First-principles data

rhombohedral Al3RuO6(10-17) surface (R32)
functional: r2SCAN meta-GGA
remark: may be polar
surface energy: 2.21 J/m2